Calculated properties

Task: estimate the r2SCAN+U result for elpasolite K2NaFeF6.
Answer: maximum atomic magnetic moment μ_max 4.09 Bohr magnetons, saturation magnetisation μ_0M_s 0.00 T and energy advantage of parallel spin alignment over the best alternative arrangement -0.7 meV per magnetic atom

Q: What does vdW-DF3-opt2 give for Mg(OH)Cl (magnesium hydroxychloride) (space group #11)?
A: The volume is 14 Å³ per atom.

Q: What does r2SCAN+rVV10 give for CaSnF4 (space group #129)?
A: The calculated energy band gap is 3.6 eV.

Task: estimate the DFT-r2SCAN result for NdRh2Si2 (space group #139).
Answer: compression modulus 151 GPa

Q: What does r2SCAN+rVV10 give for Cs2RbYbCl5 (space group P4/mmm)?
A: The volume is 36 Å³ per atom.

Task: estimate the DFT-r2SCAN result for CeTl (space group #63).
Answer: magnetization M 0.0 μB per atom

Task: estimate the r2SCAN+U result for CaCrMoO4 (space group #74) (remark: the magnetic order is undecided).
Answer: maximum atomic magnetic moment μ_max 2.48 Bohr magnetons, saturation magnetisation μ_0M_s 0.00 T and energy advantage of parallel spin alignment over the best alternative arrangement -36 meV per magnetic atom

Q: What does DFT-r2SCAN give for Os4Al5 (space group #139)?
A: The volume is 14 Å³ per atom.

Q: What does DFT-HSE06 give for BaPdO2 (space group #123)?
A: The magnetization M is 0.0 μB per atom.

Task: estimate the DFT-r2SCAN result for NiPt2Zn (space group #139).
Answer: maximum atomic magnetic moment μ_max 1.05 Bohr magnetons, saturation magnetisation μ_0M_s 0.29 T, magnitude of the spin polarisation of the Fermi-level density of states 57 % and energy advantage of parallel spin alignment over the best alternative arrangement 12 meV per magnetic atom

Measurements on K2SO4 (II, Pnma) find a formation enthalpy of -342.66 kcal/mol (298 K).
Task: estimate the DFT-PBE result for K2SO4 (space group Cmcm).
Answer: ΔHf -1.9 eV/atom

Q: What does r2SCAN+rVV10 give for Li2Sr4Mg6N7 (space group #156)?
A: The ΔHf is -0.8 eV/atom.